Calculations on monoclinic BiSbTe3 in P21/m (biaxial ε∥ = -1%, (001) plane) with PBE+D3(BJ) (remark: doubtful: the gap is so narrow that the bands may be inverted) yield a hole effective mass (harmonic mean over directions) of 0.069 m_0. As measured, BiSbTe3 (R-3m) has a hole mass of 0.14 m_e (single crystal, cyclotron mass, field normal to sample surface, p-type metallic sample, Shubnikov-de Haas oscillations).

With SCAN, we obtain for tetragonal La2TiRuO6 in P4/mmm (remark: doubtful: it includes the strain energy of another functional's geometry) a formation energy from the elements of -3.03 eV/atom.